Simulation summary

With PET-OMat-S (machine-learned potential), we obtain for LaFeIrSi2 (space group #5) an atomic volume of 17.1 Å³/atom.

With LDA, we obtain for NaAlSnPbO6 (space group R3) an atomic volume of 11.5 Å³/atom.

Calculations on W3GeSi5 (space group #107) with SevenNet-l3i5 (machine-learned potential) yield an atomic volume of 14.0 Å³/atom.

Calculations on SeO2 (space group Fm-3m) with HSE06+D3(BJ) yield a calculated minimum direct energy gap of 2.305 eV.

Calculations on Mg2Zn2S3Te (space group #160) with MACE-MPA-0+D3(BJ) (machine-learned potential) (remark: without LO-TO splitting) yield a maximum zone-center phonon frequency (no LO-TO splitting) of 360 cm^-1.

With SCAN, we obtain for ZrTaNi2Au2Al2 (space group #156) an atomic volume of 15.6 Å³/atom.

Calculations on Mo4IrRhCu2 (space group #123) with PBEsol yield an atomic volume of 13.9 Å³/atom.

Calculations on Sn2BiNbO6 (space group #146) (+4.5% uniaxial strain along [11-20]) with mBJ yield a calculated minimum direct energy gap of 2.583 eV.